{"compound": "Pd5Ag", "space_group": "C2/m", "system": "+2% biaxial strain in the (001) plane", "method": "PET-OMat-S (machine-learned potential)", "volume [Å³/atom]": 16.0}
{"compound": "Si3CSe8", "space_group": "C2", "method": "WC", "mean electron mass [m_e]": 0.89}
{"compound": "C4H10F4GeS2", "space_group": "P2_1/c", "method": "r²SCAN+rVV10", "remark": "doubtful", "mean electron mass [m_e]": 3.36}
{"compound": "Fe5Co2Ni", "space_group": "F222", "method": "GGA-PBEsol", "lattice constant a [Å]": 4.874, "lattice constant b [Å]": 7.246, "lattice constant c [Å]": 9.921, "density [g/cm³]": 8.641, "mean distance to the nearest neighbour [Å]": 2.437}